DFT results

Within PBEsol, Si: the Si(001) surface with 2 N, 1 O and 1 H added, and 1 Si removed, structure 236af5 is found to have an energy relative to the starting structure of 0.08 eV.
Within PBEsol, HfO2: polar orthorhombic HfO2 with 1 N, 1 Zr and 3 H added, and 1 Hf and 1 O removed, in charge state +2, structure 8818d4 is found to have an energy relative to the starting structure of -0.08 eV.